DFT results

1. an O vacancy with added NH near the interface of SiO2 on relaxed Si0.25Ge0.75(001), 0.0 Å into the amorphous SiO2 from interface 1: TASK (remark: one site in one model; a metastable level in HSE06; the passivant doesn't stay bonded at the defect; its rebonding leaves an atom further out short of a bond; the same calculation in HSE06 missed its lab check) transition level above valence band of Si0.25Ge0.75 (-1/-2) 0.32 eV